ordered Si0.25Ge0.75C (space group P-43m) | PBE0 (remark: doubtful: it includes the strain energy of another functional's geometry) | energy of mixing ΔE_mix (reference states: SiC and GeC, both in space group F-43m) 5.818 meV atom⁻¹
ordered Si0.5Ge0.5C (space group P-4m2) | PBE0 (remark: doubtful: it includes the strain energy of another functional's geometry) | energy of mixing ΔE_mix (reference states: SiC and GeC, both in space group F-43m) 8.850 meV atom⁻¹